Computed values

Task: estimate the r2SCAN with the coupling to phonons result for niobium platinum selenide (Nb2PtSe6) (C2/m).
Answer: Sommerfeld constant γ from r2SCAN 6.25 mJ/(mol K²)

Q: What does r2SCAN with the coupling to phonons give for lithium platinum hydride (Li2PtH3) (Immm)?
A: The Sommerfeld constant γ from r2SCAN is 1.50 mJ/(mol K²).

Q: What does r2SCAN with the coupling to phonons give for the Ti-Tc compound Ti4Tc (I4/m)?
A: The Sommerfeld constant γ from r2SCAN is 28.05 mJ/(mol K²).

Q: What does r2SCAN with the coupling to phonons give for lithium magnesium boride (Li3MgB4) (P-6m2)?
A: The Sommerfeld constant γ from r2SCAN is 6.84 mJ/(mol K²).

Q: What does r2SCAN with the coupling to phonons give for PtGe2 (platinum digermanide) (Pnnm)?
A: The Sommerfeld constant γ from r2SCAN is 3.42 mJ/(mol K²).

Q: What does r2SCAN with the coupling to phonons give for calcium rhodium boride (CaRh3B2) (P6/mmm)?
A: The Sommerfeld constant γ from r2SCAN is 2.70 mJ/(mol K²).

Task: estimate the r2SCAN with the coupling to phonons result for Ta3Sn (Pm-3n).
Answer: Sommerfeld constant γ from r2SCAN 48.09 mJ/(mol K²)

Q: What does r2SCAN with the coupling to phonons give for MoB3 (molybdenum triboride) (R-3m)?
A: The Sommerfeld constant γ from r2SCAN is 1.33 mJ/(mol K²).